{"compound": "bixbyite In2O3", "space_group": "Ia-3", "system": "N atom occupying an O lattice site, charge +3, spin 1, about C1 symmetry, nucleus: In with 5 O at 2.06 to 2.37 Å and 1 N at 2.32 Å, 2.32 Å from the atom with the most spin", "method": "HSE06", "remark": "the isotropic part lacks core polarization", "A(¹¹⁵In) principal value (smallest in magnitude) [MHz]": -24.6, "principal ¹¹⁵In hyperfine coupling constant of intermediate magnitude [MHz]": -40.4, "principal ¹¹⁵In hyperfine coupling constant of largest magnitude [MHz]": -41.9}
{"compound": "InGaZnO4", "space_group": "P2/m", "system": "Cr atom occupying a Ga lattice site, Ga and Zn ordered in rows, charge 0, spin 3/2, about Cs symmetry, nucleus: In with 6 O at 2.16 to 2.25 Å, 3.67 Å from the atom with the most spin", "method": "HSE06", "remark": "the isotropic part lacks core polarization", "A(¹¹⁵In) principal value (smallest in magnitude) [MHz]": 10.4, "principal ¹¹⁵In hyperfine coupling constant of intermediate magnitude [MHz]": 10.5, "principal ¹¹⁵In hyperfine coupling constant of largest magnitude [MHz]": 12.8}